DFT results

When tetrakis(dimethylamido)hafnium adsorbed on a full inhibitor layer of isopropanol (bound by iPrOH + OH* → C3H7O* + H2O; 5.0 per nm²), less one molecule per cell, on amorphous HfO₂ with 6.7 OH/nm² (surface cell area 1.19 nm²) is calculated with rev-vdW-DF2//r²SCAN+rVV10 (remark: not checked against measurements; one patch of a glass that a learned potential made), the molecular adsorption energy (negative if bound) is -0.62 eV.